DFT results

Formula; Symmetry; Method; Density of states within about 0.4 eV of the Fermi energy [states/eV per atom]
Ag6SnSb; P4/mmm; r²SCAN+SOC; 0.268